DFT results

According to DD-RSH-CAM, InGa2AlAs4 in #25 has a calculated lowest direct band-gap energy E_dir of 1.363 eV.